Computed values

r2SCAN meta-GGA predicts that monoclinic LaZn11Ge (C2/m, #12) has a maximum ρλ over the transport axes of 18.6 ×10⁻¹⁶ Ω m².
r2SCAN meta-GGA gives hexagonal La5Sn3P (P63/mcm, #193) a maximum ρλ over the transport axes of 389 ×10⁻¹⁶ Ω m².
r2SCAN meta-GGA gives monoclinic YHfZr2P4 (P2/m, #10) a maximum ρλ over the transport axes of 15.0 ×10⁻¹⁶ Ω m².
r2SCAN meta-GGA gives La3Au4In2 (C2/m) a maximum ρλ over the transport axes of 24.1 ×10⁻¹⁶ Ω m².
r2SCAN meta-GGA predicts that Y7Rh20B14 (Fmmm) has a maximum ρλ over the transport axes of 26.6 ×10⁻¹⁶ Ω m².
r2SCAN meta-GGA predicts that Ti8VSb2 (Immm) has a maximum ρλ over the transport axes of 46.0 ×10⁻¹⁶ Ω m².
r2SCAN meta-GGA gives orthorhombic CaPdIn (Pnma, #62) a maximum ρλ over the transport axes of 24.7 ×10⁻¹⁶ Ω m².
r2SCAN meta-GGA predicts that tetragonal VW2Mo (P4/mmm, #123) has a maximum ρλ over the transport axes of 10.6 ×10⁻¹⁶ Ω m².
r2SCAN+rVV10 predicts that tetragonal SrSnSb (P4/nmm, #129) has a maximum ρλ over the transport axes of 52.5 ×10⁻¹⁶ Ω m².
r2SCAN meta-GGA predicts that tetragonal La2MgRh5B2 (P4/mbm, #127) has a maximum ρλ over the transport axes of 26.8 ×10⁻¹⁶ Ω m².
r2SCAN meta-GGA predicts that tetragonal SrPdAuAl2 (P4/nmm, #129) has a maximum ρλ over the transport axes of 25.1 ×10⁻¹⁶ Ω m².
r2SCAN meta-GGA gives monoclinic La3Pt4Si2 (C2/m, #12) a maximum ρλ over the transport axes of 36.2 ×10⁻¹⁶ Ω m².